DFT results

Al3 As4 Ga3 Sb2 (P3m1, #156) | SCAN+rVV10 | E_form: -0.3 eV/atom